First-principles data

## near-interface oxygen vacancy in a-ZrO2/a-Al2O3, at a depth of 5.2 Å in amorphous Al2O3 from interface 1, 3-fold coordinated by Al
HSE06 hybrid DFT results
remark: one site in one model; this method missed its lab check
isotropic part of the 27Al hyperfine tensor at the atom with the largest spin, charge state +1: 397.7 MHz